| Compound | Case | Method | Remark | log10 of the forward rate constant from the adsorbed state (s⁻¹) at 250 °C |
|---|---|---|---|---|
| methylated amorphous SiO2 (a model of SiOCH), with 2.8 Si-CH3 and 1.4 OH per nm² | reaction C-H* + RuO4 → C-(RuO4·H)* at a full inhibitor layer of pivalic acid (bound by tBuCOOH + OH* → C5H9O2* + H2O; 0.7 per nm²), 1.45 nm² cell, gas at 10 Pa | transition-state theory on rev-vdW-DF2//r²SCAN+rVV10 | not checked against measurements; one patch of a glass that a learned potential made; the slab may have a lower form; with estimated vibrations | -0.9 |